According to PBEsol+D3, monoclinic Ca₄Cd₂As₂BiSb (space group Cm) (cell parameters taken from Ca₄Mg₂As₂BiSb) has a harmonic average of the effective mass of holes over crystal directions of 0.238 m_e.

At the vdW-DF-C09 level, YGaO3 (space group Pm-3m) (on the lattice of LaGaO3) shows a harmonic average of the effective mass of holes over crystal directions of 0.787 m_e.

At the DFT-HSE06 level, monoclinic Al₂Se₃S₂ (space group Cm) (uniaxial [010] strain of +1%) (remark: doubtful: two programs disagree under PBEsol) shows a harmonic average of the effective mass of holes over crystal directions of 1.089 m_e.

According to rVV10, K2LaSbTe3S (space group Pm) (remark: doubtful) has a harmonic average of the effective mass of holes over crystal directions of 1.144 m_e.

According to DFT-PBEsol, monoclinic Ag₂ZnGa₂S₅ (silver zinc gallium sulfide) (space group Cm) (-1% isotropic strain within the (001) plane) (remark: doubtful) has a harmonic average of the effective mass of holes over crystal directions of 0.715 m_e.

According to rSCAN, tetragonal Al₂SSe₂ (space group I4₁md) (uniaxial [110] strain of -2.4%) has a harmonic average of the effective mass of holes over crystal directions of 0.669 m_e.

At the DFT-PBEsol level, rhombohedral In₂Ga₅P₇ (indium gallium phosphide) (space group R3m) (ε = +4.5% along [0001], all other strain components zero) shows a harmonic average of the effective mass of holes over crystal directions of 0.213 m_e, a strain energy per atom of 20.28 meV per atom and a uniaxial stress (tension positive) of 6.594 GPa.

At the r2SCAN+D3(BJ) level, Cd2Zn2Se3Te (space group C2) shows a harmonic average of the effective mass of holes over crystal directions of 0.249 m_e.

At the r2SCAN+D3(BJ) level, C14H24Pb2 (space group C2/m) (remark: doubtful) shows a harmonic average of the effective mass of holes over crystal directions of 3.245 m_e.

According to DFT (LDA), MgSnO3 (space group P4mm) (on the lattice of MgTiO3) (remark: doubtful) has a harmonic average of the effective mass of holes over crystal directions of 1.769 m_e.

When CO2 (solid, Pa-3) is measured, the Young's modulus is 13.12 GPa (80 K). At the DFT (LDA) level, CO2 (space group R-3m) shows a harmonic average of the effective mass of holes over crystal directions of 2.378 m_e, a modulus of rigidity (Hill average) of 7.23 GPa, a Hill-averaged Young's modulus of 18.72 GPa, a c11 of 27.46 GPa and a c12 of 14.76 GPa.

At the DFT (LDA) level, zinc-blende Si₀.₅Sn₀.₅ (-0.75% isotropic strain within the (111) plane) shows a harmonic average of the effective mass of holes over crystal directions of 0.071 m_e.

At the r2SCAN+D3(BJ)-ATM level, monoclinic RbCuAg₂Se₂ (rubidium copper silver selenide) (space group C2/m) shows a harmonic average of the effective mass of holes over crystal directions of 0.569 m_e.

According to DFT-r2SCAN, monoclinic Ba₂BiTaO₆ (+1.5% isotropic strain within the (010) plane) (remark: doubtful) has a harmonic average of the effective mass of holes over crystal directions of 0.419 m_e.

According to PBEsol+D3, triclinic N (space group P-1) (remark: doubtful) has a harmonic average of the effective mass of holes over crystal directions of 5.291 m_e.

At the DFT-r2SCAN level, tetragonal BeCdSnO₄ (beryllium cadmium tin oxide) (space group P-42c) shows a harmonic average of the effective mass of holes over crystal directions of 1.382 m_e and an energy relative to the I-4 ordering of 35.74 meV per atom.